the gas-phase reaction SiHBr3 → SiHBr2 + Br | a collision-limit estimate on PBE0-D3(BJ) (remark: not checked against measurements) | log10 of an upper bound on the high-pressure rate constant in s⁻¹ at 200 °C -23.2 | log10 of an upper bound on the high-pressure rate constant in s⁻¹ at 300 °C -16.1 | log10 of an upper bound on the high-pressure rate constant in s⁻¹ at 400 °C -11.2
amorphous In-Ga-Zn-O (In:Ga:Zn = 1:3:6), Ga atom (neighbours O at 1.83, 1.86, 1.88 and 1.90 Å; nearest metal Zn at 2.94 Å; 4.5 Å from the defect) at an O vacancy (charge +1; the missing O was bonded to 4 Zn; nearest metals Zn at 1.9 Å, Zn at 2.0 Å, Zn at 2.8 Å, Zn at 2.9 Å and Zn at 3.2 Å) | LAK on r2SCAN geometries (remark: not checked against measurements; a learned potential made the glass; the isotropic part lacks core polarization; this form is never the stable one in HSE06) | Fermi contact term of the ⁶⁹Ga nucleus 38.7 MHz | principal value of A(⁶⁹Ga) with the smallest magnitude 37.2 MHz | intermediate-magnitude principal component of the gallium-69 hyperfine interaction 37.6 MHz | ⁶⁹Ga HFC tensor principal value of greatest magnitude 41.3 MHz
gaseous SiCl(OSiH3), name: chloro(siloxo)silicon | ωB97M-V//ωB97X-D3(BJ) | Si 3s character of the vertically ionized orbital 38 % | Si 3p character of the vertically ionized orbital 29 % | Cl 3p character of the vertically ionized orbital 24 % | O 2p character of the vertically ionized orbital 5 % | √⟨r²⟩ of the orbital emptied upon vertical ionization 1.8 Å
Ge–Ge bond scission in Ge(SiH3)2(OH)-GeH3 (SiGe cluster model) by aqueous F⁻, with 3 extra water molecules treated explicitly, 1 mol L⁻¹ etchant, direct pathway involving no adduct | ωB97M-V/C-PCM//B3LYP-D4 (remark: this method missed its lab check) | Gibbs energy change ΔG for forming the prereaction complex from the separated reactants at 25 °C 28.3 kJ mol⁻¹ | intermediate free energy referenced to the free reactants (bond broken, entering group bonded to the centre, 25 °C) 96.6 kJ mol⁻¹ | TS2 free energy referenced to the free reactants (H-transfer step, T = 25 °C) 119.3 kJ mol⁻¹ | ΔGPC relative to isolated reactants (T = 25 °C) 41.0 kJ mol⁻¹
the reaction Al(N(CH3)2)2(acac)* → Al(N(CH3)2)2* + acac* on Al/Ir-terminated IrAl(110), acac: acetylacetonate | harmonic transition-state theory on RPBE//rev-vdW-DF2 (remark: the saddle has no imaginary mode on a rigid slab; the barrier may be too low, as DFT didn't follow the whole path; the reactant is unbound in this method, so this means little) | log10 of the rate constant of the forward reaction in s⁻¹ at 200 °C 11.5 | log10 of the rate constant of the forward reaction in s⁻¹ at 300 °C 12.2 | log10 of the rate constant of the forward reaction in s⁻¹ at 400 °C 12.7
the second intermediate in the aqueous cleavage of the Zr-O bond of ZrF3-OZr(OH)3 (a cluster model of ZrO2) by H2O2 (keeping its O-O bond), 3 further explicit waters, etchant at 1 mol/L, a path on which the metal first binds the new group; at this point: with the bond whole and a new group other than water on the metal | B3LYP-D4/C-PCM | interatomic distance r(Zr-O) for the bond to the departing group 2.158 Å
Zn and Hf co-doped wurtzite AlN (25% and 25% of cation sites, respectively), fully relaxed, single Al24Zn12Hf12N48 SQS | r2SCAN+rVV10 | mean basal-plane Born effective charge of Al (⊥ c) 2.69 e | average Born effective charge of Al along the c axis 2.81 e | mean basal-plane Born effective charge of Zn (⊥ c) 1.89 e | average Born effective charge of Zn along the c axis 2.00 e | mean basal-plane Born effective charge of Hf (⊥ c) 3.64 e | average Born effective charge of Hf along the c axis 4.21 e
the reaction Cu(dmap)2* → Cu(dmap)* + dmap* on Al-terminated θ-CuAl2(001), dmap: 1-dimethylamino-2-propoxide | harmonic transition-state theory on optB88-vdW//rev-vdW-DF2 (remark: the same calculation in rev-vdW-DF2 missed its lab check on barriers; the saddle has no imaginary mode on a rigid slab) | log10 of the rate constant of the forward reaction in s⁻¹ at 200 °C 11.3 | log10 of the rate constant of the forward reaction in s⁻¹ at 300 °C 11.4 | log10 of the rate constant of the forward reaction in s⁻¹ at 400 °C 11.6 | lg(k_rev/s⁻¹) at 300 °C, site-normalised, unit coverages 2.1 | base-10 logarithm of the reactive sticking coefficient at 300 °C 0.0
gas-phase dissociative ionization e⁻ + MoCl(OMe) → Mo(OMe)⁺ + Cl + 2 e⁻ | ωB97M-V//ωB97X-D3(BJ) (remark: not checked against measurements) | thermodynamic energy threshold E_thr at 0 K 11.45 eV
lone tungsten adatom on a pseudomorphic Au monolayer film on Ru(0001) | transition-state theory on PBEsol with r2SCAN+rVV10's prefactor (remark: not checked against measurements; the adatom is metastable, as it's lower once it enters or rearranges the surface; functionals disagree on its spin; the added element's arrangement is assumed; only a scale, as the barrier is under 3 kT) | site-to-site jump frequency per path along the easiest direction at 400 °C 1.9e+11 s⁻¹
the second intermediate in the aqueous cleavage of the Si-O bond of Si(OSiH3)(OH)2-OSiH3 (a cluster model of SiO2) by HF2⁻, 3 further explicit waters, etchant at 1 mol/L, associative path; at this point: adduct | B3LYP-D4/C-PCM | interatomic distance r(Si-O) for the bond to the departing group 2.007 Å | Si–F bond distance (new bond) 1.686 Å | bond angle between the newly attached and departing groups 177 deg
t-phase (P42/nmc) Hf0.5Zr0.5O2 with Ge dopants on 3.12% of cation sites and non-charge-compensating vacancies on 3.12% of O sites, fully relaxed, single Zr16Hf15GeO62 SQS | r2SCAN+rVV10 (remark: this method missed its lab check) | energy relative to the polar orthorhombic Pca2_1 phase 25.3 meV per formula unit
gaseous Cu(NMe2)2, name: bis(dimethylamido)copper | PBE0-D3(BJ)//ωB97X-D3(BJ) (remark: not checked against measurements; the double hybrid and the other functionals disagree) | vertical IP 6.55 eV | vertical EA 1.02 eV | AEA 1.32 eV
gaseous InH2(hmds)⁻, doublet, anion of: (bis(trimethylsilyl)amido)dihydridoindium | ωB97X-D3(BJ) | ZPE 6.538 eV
short-circuited TiB2(0001)/Al0.67Sc0.33N(0001)/TiB2(0001) capacitor with a wurtzite film and B-terminated electrodes, thickness 8 cation layers, zigzag-chain ordering of the minority cation, TiB2 in the AlB2 structure strained to the film's in-plane lattice, single domain, abrupt interfaces | self-consistent HSE06 on r2SCAN+rVV10 geometries (remark: not checked against measurements; the electrode is strained by up to 6.8%; an electrode reconstructed; a hybrid is unreliable in the metal) | out-of-plane internal field E_int in the film (positive if parallel to the polarization) 9.3 MV/cm
dizirconium silicide (Zr2Si) (I4/mcm), 0.2 at% Zr above stoichiometry | r2SCAN + dilute-defect thermodynamics (remark: this method missed its lab check on diffusion in compounds) | effective activation energy for Zr-vacancy-mediated diffusion in the basal plane at 300 °C (formation + migration) 6.67 eV